DFT results

crystal; system; method; remark; result
O2 adsorbed on α-quartz SiO2(10-10) with 7.6 vicinal silanols per nm²; coverage 0.76 per nm², intact; r2SCAN+rVV10; -; "surface deformation energy 0.00 eV; adsorbate distortion energy 0.00 eV; interaction energy between the deformed adsorbate and the deformed surface -0.14 eV; dispersion component of the adsorption energy from the nonlocal correlation functional -0.09 eV; adsorption-induced change in zero-point energy 0.02 eV; maximum adsorbate vibrational wavenumber (harmonic approximation) 1623 cm^-1"
trisilylamine adsorbed on bare Cu(100); coverage 0.99 per nm², intact; r2SCAN+rVV10; at best metastable, as a reacted form is lower in r2SCAN+rVV10; "surface deformation energy 0.10 eV; adsorbate distortion energy 2.91 eV; interaction energy between the deformed adsorbate and the deformed surface -4.61 eV; dispersion component of the adsorption energy from the nonlocal correlation functional -0.55 eV"
SiH3(NiPr2) on an unpassivated rutile TiO2(110) surface; not dissociated, surface concentration 0.87E14 cm-2; r2SCAN+rVV10; at best metastable, as a reacted form is lower in r2SCAN+rVV10; "surface deformation energy 0.09 eV; adsorbate distortion energy 0.09 eV; interaction energy between the deformed adsorbate and the deformed surface -1.19 eV; dispersion component of the adsorption energy from the nonlocal correlation functional -0.52 eV"
GaMe3 adsorbed on fluorinated monoclinic ZrO2(001), with 7.5 bridging F per nm²; not dissociated, surface concentration 0.93E14 cm-2; r2SCAN+rVV10; -; "surface deformation energy 0.37 eV; adsorbate distortion energy 0.63 eV; interaction energy between the deformed adsorbate and the deformed surface -2.06 eV; dispersion component of the adsorption energy from the nonlocal correlation functional -0.41 eV"
Sn(NMe2)4 adsorbed on Ge(100)-(2×1), with one H on each dimer atom; not dissociated, surface concentration 0.78E14 cm-2; r2SCAN+rVV10; at best metastable, as a reacted form is lower in r2SCAN+rVV10; "surface deformation energy 0.01 eV; adsorbate distortion energy 0.02 eV; interaction energy between the deformed adsorbate and the deformed surface -0.73 eV; dispersion component of the adsorption energy from the nonlocal correlation functional -0.57 eV"